First-principles data

1. TiNi₇ (P6̄m2), neutral nickel-site vacancy (V_Ni) (site 2 of 3), 24-atom host supercell, Ni-rich regime: GAM (remark: doubtful: it includes the strain energy of another functional's geometry) formation energy 2.09 eV
2. BaNiSe₂O₈ (R3̄), neutral oxygen-site vacancy (V_O) (4-fold site), 36-atom supercell, elemental reference states: SOGGA11 (remark: doubtful: it includes the strain energy of another functional's geometry) formation energy 0.94 eV
3. RbTlS₅ (Cm), neutral sulfur-site vacancy (V_S) (site 1 of 3), 28-atom supercell, elemental reference states: mBEEF (remark: doubtful: it includes the strain energy of another functional's geometry) formation energy 0.23 eV
4. Mg₃Pd₁₂Ag (P4/mmm), neutral hydrogen interstitial defect (Hᵢ), 32-atom supercell, elemental reference states: DFT (r2SCAN) formation energy -0.27 eV
5. La₄Ga₃Sn (Pmm2), neutral tin-site vacancy (V_Sn), 32-atom supercell, elemental reference states: hybrid DFT (HSE06) (remark: doubtful: it includes the strain energy of another functional's geometry) formation energy 3.19 eV
6. Al5As3Se3 (Pm), neutral Al vacancy (next to 4 As), 33-atom cell, from the pure elements: DFT (PBEsol) (remark: doubtful) formation energy 3.96 eV
7. Ti₅Ge₃ (Fmmm), neutral germanium on the titanium site (Ge_Ti) (14-fold site), 32-atom host supercell, Ti-rich regime: DFT (PBEsol) formation energy 3.98 eV
8. PtTeSe4, neutral Pt-on-Se antisite (next to 2 Pt and 1 Te) in a sheet, 36-atom cell, from the pure elements: DFT (r2SCAN) formation energy 1.48 eV
9. YCd₂SbO₆ (R3), neutral antimony-site vacancy (V_Sb), 40-atom supercell, elemental reference states: PET-OMat-S (machine-learned potential) formation energy 13.02 eV
10. BaLa₂Zn₃ (P4/mmm), neutral zinc-site vacancy (V_Zn) (13-fold site), 24-atom supercell, elemental reference states: r²SCAN+SOC (remark: doubtful: it includes the strain energy of another functional's geometry) formation energy 0.81 eV
11. Al₃PSb₂ (Pm), neutral antimony-site vacancy (V_Sb) (site 1 of 4), 48-atom supercell, elemental reference states: MS-PBEl (remark: doubtful: it includes the strain energy of another functional's geometry) formation energy 2.82 eV
12. NiCu5Al2 (P4/mmm), neutral Cu-on-Al antisite (next to 8 Cu and 4 Ni), 32-atom cell, from the pure elements: r²SCAN+rVV10 formation energy 1.26 eV
13. SnSi4C (Cm), neutral Sn vacancy (next to 4 Si), 36-atom cell, from the pure elements: MACE-MPA-0 (machine-learned potential) formation energy 0.55 eV
14. Co₃Zn (P6̄m2), neutral zinc-site vacancy (V_Zn), 36-atom host supercell, Zn-rich regime: r²SCAN+rVV10 (remark: doubtful) formation energy 1.29 eV
15. YRuIn5 (P4/mmm), neutral Ru vacancy, 28-atom cell, from the pure elements: PET-OMat-S (machine-learned potential) formation energy 0.44 eV
16. Mg₂Ga₅ (I4/mmm), neutral gallium-site vacancy (V_Ga) (9-fold site), 28-atom host supercell, Ga-rich regime: hybrid DFT (HSE06) (remark: doubtful: it includes the strain energy of another functional's geometry) formation energy 1.22 eV
17. WGa₄ (Im3̄m), neutral tungsten-site vacancy (V_W), 40-atom host supercell, W-rich regime: MS-B86bl (remark: doubtful: it includes the strain energy of another functional's geometry) formation energy 3.93 eV
18. ordered In₀.₅Al₀.₅P₀.₁₂₅As₀.₈₇₅ (R3m), neutral arsenic-site vacancy (V_As) (site 5 of 7), 48-atom supercell, elemental reference states: SevenNet-l3i5 (machine-learned potential) formation energy 1.74 eV
19. HfNiZn₁₁ (P1̄), neutral carbon interstitial defect (Cᵢ), 26-atom supercell, elemental reference states: DFT (r2SCAN) formation energy 1.65 eV
20. Na₃InCl₆ (P3̄1c), neutral sodium-site vacancy (V_Na) (site 2 of 2), 40-atom supercell, elemental reference states: DFT (r2SCAN) formation energy 5.50 eV
21. ordered In₀.₈₇₅Ga₀.₁₂₅Te₀.₂₅Se₀.₇₅ (Pm), neutral indium-site vacancy (V_In) (site 2 of 7), 32-atom supercell, elemental reference states: BEEF-vdW (remark: doubtful: it includes the strain energy of another functional's geometry) formation energy 1.87 eV
22. TiTaMo₂ (P4mm), neutral hydrogen interstitial defect (Hᵢ), 32-atom supercell, elemental reference states: BEEF-vdW (remark: doubtful: it includes the strain energy of another functional's geometry) formation energy -0.26 eV
23. Hf₃PtS₈, neutral hafnium-site vacancy (V_Hf) (site 1 of 2) in a sheet, 36-atom supercell, elemental reference states: r²SCAN+SOC (remark: doubtful: it includes the strain energy of another functional's geometry) formation energy 8.05 eV
24. FrMnBr₃ (P6₃/mmc), neutral bromine-site vacancy (V_Br), 30-atom supercell, elemental reference states: DFT (r2SCAN) (remark: not the ground state) formation energy 3.62 eV